Calculated properties

## monoclinic K$_3$FeIn$_2$O$_6$ (C2/m, no. 12)
r2SCAN+U shifted to the HSE06 gap results
absorption threshold for vertical transitions at α = 1 μm⁻¹: 3.80 eV
computed excess of the optical onset over the energy gap: 0.26 eV
absorption threshold for vertical transitions at α = 10 μm⁻¹: 4.36 eV
589 nm absorption coefficient due to k-conserving transitions: 0.00 per μm
limiting efficiency of a 0.5-micrometre-thick solar cell based on the direct absorption spectrum: 0.3 %

## trigonal Mo$_3$Mn$_8$Ru (P3m1, no. 156)
r2SCAN meta-GGA results
mean Bader atomic volume of molybdenum: 16.0 Å³
mean Bader atomic volume of manganese: 11.6 Å³
mean Bader atomic volume of ruthenium: 17.8 Å³

## trigonal TlBaIO$_6$ (P$\bar{3}$1c, no. 163)
HSE06 hybrid DFT results
computed minimum direct energy gap: 3.30 eV
computed band gap with SOC: 3.27 eV
computed E$_g$^dir (with SOC): 3.29 eV

## monoclinic RbHgGeSe$_3$ (C2/m, no. 12)
r2SCAN+rVV10 results
principal component of the electric field gradient at the rubidium site: -2.03 ×10²¹ V/m²
electric field gradient asymmetry η at the rubidium nucleus: 0.39
magnitude of e²qQ/h at the Rb site: 6.55 MHz
highest ν$_{NQR}$(Rb): 3.35 MHz
principal component of the electric field gradient at the germanium site: -6.81 ×10²¹ V/m²
electric field gradient asymmetry η at the germanium nucleus: 0.39